r²SCAN gives Be(10-11) (space group P6_3/mmc) (15.5 Å thick slab, relaxed (1×1) surface, cleaved between atomic layers 1.43 Å apart, Be atom 1.63 Å below the topmost atom) a z − z_bulk (z along the outward surface normal) of 0.06 angstrom, a lateral atomic relaxation from the bulk-truncated position of 0.02 angstrom and a nearest-neighbour Be-Be distance of 2.205 angstrom.
r2SCAN+rVV10 predicts that germanium-doped Hf0.5Zr0.5O2 in the polar Pca2_1 phase, Ge on 6.25% of cation sites (0% biaxial strain relative to the polar phase's (001) plane, lowest-energy orientation for this phase, one Hf15Zr15Ge2O64 SQS cell) (remark: not checked against measurements) has a shortest edge length of the pseudo-cubic unit cell of 5.018 angstrom, an intermediate edge length of the pseudocubic cell of 5.051 angstrom and a long-axis lattice parameter of the pseudocubic cell of 5.278 angstrom.
HSE06 + Boltzmann transport with a constant relaxation time gives Pd13Ga5 (space group C2/m) (r2SCAN-relaxed structure, b < c < a) (remark: the same calculation in r2SCAN missed its lab check on Hall coefficients for a constant mean free path) a direction-averaged initial slope dρ_H/dB of the ordinary Hall resistivity at 295 K (negative if electron-like) of -1.61 ×10⁻¹⁰ m³/C.
r2SCAN with spin–orbit coupling predicts that CsCu4Se3 (space group P4/mmm) (geometry optimized at the r²SCAN level) has a resistivity–mean free path product for transport along a, constant-λ approximation of 24.4 ×10⁻¹⁶ Ω m², a ρλ along the c axis at constant λ of 148 ×10⁻¹⁶ Ω m² and a product of bulk resistivity and electron mean free path ρ0λ (constant λ, conductivity averaged over directions) of 33.8 ×10⁻¹⁶ Ω m².
TASK on r2SCAN geometries predicts that heavily antimony-doped SiGe (F-43m, 1.5×10²¹ dopant atoms/cm³ on 6.25% of the germanium sites) (ordered alloy phase, periodic dopants in the neutral charge state, undoped r2SCAN lattice vectors, spin-orbit effects omitted) (remark: not checked against measurements) has a band velocity renormalization v/v_undoped at the Fermi surface (corrected for Brillouin-zone folding) of 1.01, an unfolded spectral weight at the Fermi wave vector kF of 95 %, a relative Sb weight in the band's Fermi-surface states of 8.1 % and a percentage contribution of the replaced atom to the undoped band at the Fermi level of 3.2 %.
DD-PBE0 predicts that amorphous indium gallium oxide (In:Ga = 1:2 in atomic ratio) with interstitial hydrogen (sample average, EF set to the CBM, μ = ½E(H2)) (remark: a learned potential made the glass; the activation energy is too high, to judge by measurements) has a formation energy of the most stable site plus percolation barrier for migration, charge +1 of 0.99 eV.
HSE gives an O atom (bonded to 1 O at 1.44 Å, 2 Hf at 2.17 to 2.41 Å and 1 La at 2.35 Å; bonded to the added La; 1.5 Å into the monoclinic HfO2 from the interface) at an O vacancy with 2 La in place of 2 Hf beside it (charge +2; 1.0 Å into the monoclinic HfO2 from the interface) in a stack of HfO2 (monoclinic, (001) orientation) on SiO2 (amorphous) (remark: one small model of the interface) a net charge on O from ground-state IAO population analysis of -0.37 e.
r2SCAN + transition-state theory with r2SCAN vibrations predicts that substitutional Mo on the Si sublattice paired with a single Si vacancy in Mo3Si (space group Pm-3n) (remark: this method missed its lab check on diffusion in compounds) has a base-10 logarithm of the defect diffusivity in cm²/s at 300 °C of -35.6.
rev-vdW-DF2//r2SCAN+rVV10 gives the reaction RuO4 → RuO3* + O* at a full inhibitor layer of ethanethiol (bound by EtSH → C2H5S* + ½ H2; 6.1 per nm²), less one molecule per cell, on Cu(111) (clean surface) (supercell area of 1.48 nm²) (remark: not checked against measurements; from a constrained structure, not a true saddle) a TS energy relative to separated reactants of -1.42 eV, a surface reaction barrier starting from the adsorbed state of 0.83 eV and an increase in TS energy caused by the inhibitor, relative to the uninhibited surface, each at its best site of 0.37 eV.
r2SCAN with semicore states predicts that an O atom (bonded to 2 In and 2 Ga at 1.92 to 2.18 Å) in a-InGaZnO (In:Ga:Zn = 4:2:3) (defect-free quenched configuration #1) (remark: such values missed their lab check; a learned potential made the glass) has a ¹⁷O quadrupolar coupling constant C_Q of 2.84 MHz.
r2SCAN ΔSCF on r2SCAN+rVV10 geometries predicts that a C atom (in C6H16HfN2; bonded to 3 H and C; one of 2 alike) of the adsorbed product of the step O-H* + O-Hf(NEtMe)3* → (O)2Hf(NEtMe)2* + HNEtMe (earlier: Hf(NEtMe)4 binds at O-H and loses NEtMe as HNEtMe) on hydroxyl-covered hexagonal La2O3(0001) bearing 10.0 OH groups per square nanometer (adsorbed at an areal density of 0.83/nm²) (remark: its lab check passed, but had no case like this; one of several forms of this termination; the surface is metastable, as it has a lower form; the product may have lower forms; a little less sure, as it converged slowly) has a C 1s core-level binding energy (CLBE, from the surface's pre-adsorption vacuum level, aligned to one measured peak) of 288.58 eV.
optB88-vdW//rev-vdW-DF2 gives the reaction AlH2(acac)* → AlH2* + acac* on Al-terminated θ-CuAl2(001) (acac: acetylacetonate) (remark: the same calculation in rev-vdW-DF2 missed its lab check; the surface itself rearranges; DFT didn't follow the whole path) a forward barrier Ea,fwd, referenced to the adsorbed reactant of 1.09 eV.